Computed values

[GGA-PBEsol] P2TiW [P-3m1]: DOS near EF (about ±0.4 eV) = 0.441 states/eV per atom
[LDA] BaNaNb2O6 [Cmmm], neutral native O interstitial, 30-atom cell: DOS near EF (about ±0.4 eV) = 0.110 states/eV per atom
[r²SCAN] Au6GeMg [P4/mmm], Sn incorporated on the Ge sublattice, 1 in 4: DOS near EF (about ±0.4 eV) = 0.335 states/eV per atom
[GGA-PBEsol] IrSiZr [Pnma]: DOS near EF (about ±0.4 eV) = 0.531 states/eV per atom, Voigt–Reuss–Hill shear modulus = 119.2 GPa, E_Hill = 302.5 GPa, ν (Hill average) = 0.269, aggregate compressional wave velocity VP = 5.875 km s⁻¹, isotropic aggregate VS = 3.302 km s⁻¹
[HSEsol] CoH3Sc [Cmcm], neutral native H interstitial, 40-atom cell: DOS near EF (about ±0.4 eV) = 0.097 states/eV per atom, spin polarization near EF = 96.65 %, net spin magnetic moment per cell = 9 Bohr magnetons, largest local magnetic moment (spin contribution) = 1.204 Bohr magnetons
[GGA-PBEsol] V2AlC MAX phase [P63/mmc], Pd substituting for Al, 1 in 8: DOS near EF (about ±0.4 eV) = 0.579 states/eV per atom
[HSE12s] Ga2MnRh3 [P2/m]: DOS near EF (about ±0.4 eV) = 0.163 states/eV per atom, spin polarization near EF = -3.32 %, largest local magnetic moment (spin contribution) = 4.394 Bohr magnetons
[HSE] As2GeLa4 [I-42d], Si incorporated on the Ge sublattice, 1 in 4: DOS near EF (about ±0.4 eV) = 0.722 states/eV per atom
[v2-sregTM] Al12NiRu [Amm2], neutral Al vacancy (next to 10 Al and 1 Ru), 42-atom cell: DOS near EF (about ±0.4 eV) = 0.374 states/eV per atom
[BEEF-vdW] MgSc5 [P-6m2], Mn incorporated on the Sc sublattice (site 1 of 3), 1 in 20: DOS near EF (about ±0.4 eV) = 1.530 states/eV per atom, spin polarization near EF = -0.02 %, net spin magnetic moment per cell = 1.963 Bohr magnetons, largest local magnetic moment (spin contribution) = 3.701 Bohr magnetons
[r²SCAN] As2Ge2HfZr [P4mm], neutral Zr antisite on the Hf site, 24-atom cell: DOS near EF (about ±0.4 eV) = 0.307 states/eV per atom
[GGA-PBEsol] MgCd5La8Ge2 [I4/mmm]: DOS near EF (about ±0.4 eV) = 0.970 states/eV per atom, formation energy referenced to the P4/mmm phases of Mg3La4Ge and Cd3La4Ge = 1.773 meV/atom
[r²SCAN] Pd2AuBi [Fm-3m], Si substituting for Bi, 1 in 8: DOS near EF (about ±0.4 eV) = 0.344 states/eV per atom
[GGA-PBEsol] As2HfTi2Zr [Cmcm]: DOS near EF (about ±0.4 eV) = 0.574 states/eV per atom, Voigt–Reuss–Hill shear modulus = 76.22 GPa, E_Hill = 195.9 GPa, highest Gamma-point phonon wavenumber of the calculated cell = 358.1 cm-1, formation energy referenced to the I4/mmm phases of ZrTiAs and HfTiAs = 0.494 meV/atom, ν (Hill average) = 0.285
[GGA-PBEsol] Cu4In2MnTi [P4/mmm]: DOS near EF (about ±0.4 eV) = 0.424 states/eV per atom, spin polarization near EF = 4.96 %, largest local magnetic moment (spin contribution) = 3.684 Bohr magnetons
[HSE] rhombohedral perovskite CuLaO3, Mg incorporated on the La sublattice, 25% Mg: DOS near EF (about ±0.4 eV) = 0.182 states/eV per atom